Experiment gives BeO (P63mc) a bulk modulus of 228 GPa.
Q: What does PBEsol give for BeO (P42/mnm)?
A: The incompressibility is 204 GPa.

Q: What does PBEsol give for In2ScLuN4 (R-3m)?
A: The incompressibility is 189 GPa.

Task: estimate the PBEsol result for SnInLiTe3Se (P1).
Answer: incompressibility 22 GPa

Task: estimate the PBEsol result for TaAlSe4 (P2/c).
Answer: incompressibility 67 GPa

Q: What does SevenNet-l3i5 (machine-learned potential) give for ZnCuAuPt (Pmmm)?
A: The incompressibility is 154 GPa.

Q: What does PET-OMat-S (machine-learned potential) give for HfMoC (Fmmm)?
A: The incompressibility is 228 GPa.

Q: What does PET-OMAD-S (machine-learned potential) give for TaNb5As2P4 (Imm2)?
A: The incompressibility is 174 GPa.

Q: What does PET-OMat-S (machine-learned potential) give for CdRuPdIn (F-43m)?
A: The incompressibility is 136 GPa.

Q: What does SevenNet-l3i5 (machine-learned potential) give for TaAl2AsO8 (Cmmm)?
A: The incompressibility is 198 GPa.

Q: What does MACE-MPA-0 (machine-learned potential) give for ordered BeCd0.5Zn0.5S2 (P3m1)?
A: The incompressibility is 71 GPa.

Q: What does PBEsol give for Ca2MgCdO4 (Cmmm)?
A: The incompressibility is 128 GPa.

Task: estimate the PBEsol result for SnPb2SSe2 (P-3m1).
Answer: incompressibility 57 GPa

Task: estimate the PET-OMat-S (machine-learned potential) result for Co2IrTi3 (P4/mmm).
Answer: incompressibility 167 GPa

Q: What does PBEsol give for ordered BeCd0.5Zn0.5Se2 (P3m1)?
A: The incompressibility is 65 GPa.

Q: What does MACE-MPA-0 (machine-learned potential) give for ordered GeAl1.5Ga0.5O4 (P1)?
A: The incompressibility is 60 GPa.

Task: estimate the PBEsol result for CaTiIr2Ge (I-4m2).
Answer: incompressibility 143 GPa